Simulation summary

[PET-MAD-S 1.6+D3(BJ) (machine-learned potential)] monoclinic AgCd2Cu3Ge2Te8 in C2, #5: polycrystalline shear modulus in the Voigt-Reuss-Hill approximation = 17.94 GPa, Hill-averaged Young's modulus = 48.05 GPa, highest Gamma-point phonon wavenumber of the calculated cell = 226.4 cm-1, energy relative to the composition-weighted average of Cu2CdGeTe4 and Ag2CdGeTe4 in their I-42m forms = 2.964 meV atom⁻¹, ν (Hill average) = 0.339, polycrystalline longitudinal elastic wave velocity v_l = 3.489 km/s
[PET-OMat-S (machine-learned potential)] monoclinic Ni3PdSi2Y4 in Cm, #8: polycrystalline shear modulus in the Voigt-Reuss-Hill approximation = 34.28 GPa, Hill-averaged Young's modulus = 91.97 GPa, highest Gamma-point phonon wavenumber of the calculated cell = 335.8 cm-1, energy relative to the composition-weighted average of Y2Ni2Si and Y2Pd2Si in their Immm forms = 2.731 meV atom⁻¹, ν (Hill average) = 0.341, polycrystalline longitudinal elastic wave velocity v_l = 4.789 km/s